{"formula": "NbMoCo6", "sg": "P4/mmm", "xc": "r²SCAN", "elastic stiffness constant C13 [GPa]": 189.8, "elastic stiffness constant C33 [GPa]": 297.4, "elastic stiffness constant C44 [GPa]": 148.3, "highest spin magnetic moment among all atomic sites [μB]": 1.636, "ν (Hill average)": 0.304, "polycrystalline P-wave velocity [km s⁻¹]": 6.069}
{"formula": "LiYbS2", "sg": "R-3m", "xc": "BEEF-vdW", "elastic stiffness constant C13 [GPa]": 23.50, "elastic stiffness constant C33 [GPa]": 87.05, "elastic stiffness constant C44 [GPa]": 22.64, "ν (Hill average)": 0.247, "polycrystalline P-wave velocity [km s⁻¹]": 4.348, "transverse sound velocity v_t of the polycrystalline aggregate [km s⁻¹]": 2.522}
{"formula": "HfTa2Fe3", "sg": "P4/mmm", "xc": "GGA-PBEsol", "elastic stiffness constant C13 [GPa]": 155.9, "elastic stiffness constant C33 [GPa]": 324.7, "elastic stiffness constant C44 [GPa]": 68.67, "highest spin magnetic moment among all atomic sites [μB]": 0.965, "ν (Hill average)": 0.344, "polycrystalline P-wave velocity [km s⁻¹]": 4.793}
{"formula": "tetragonal HfPt2Ni", "sg": "I4/mmm", "xc": "GAM", "elastic stiffness constant C13 [GPa]": 152.1, "elastic stiffness constant C33 [GPa]": 272.7, "elastic stiffness constant C44 [GPa]": 126.0, "ν (Hill average)": 0.286, "polycrystalline P-wave velocity [km s⁻¹]": 4.289, "transverse sound velocity v_t of the polycrystalline aggregate [km s⁻¹]": 2.347}